triclinic Cs2CdGeSO3 in P1, #1; SCAN+rVV10 (remark: doubtful: it includes the strain energy of another functional's geometry); enthalpy of mixing ΔH_mix from the I-4 end members Cs2CdGeO4 and Cs2CdGeS4: 9.502 meV per atom
triclinic Cs2CdGeS3O in P1, #1; DFT-LDA (remark: doubtful: it includes the strain energy of another functional's geometry); enthalpy of mixing ΔH_mix from the I-4 end members Cs2CdGeO4 and Cs2CdGeS4: 11.06 meV per atom